We ran DFT-r2SCAN on hexagonal Mn5As3 in P63/mcm and found that its energy of formation is -0.28 eV per atom.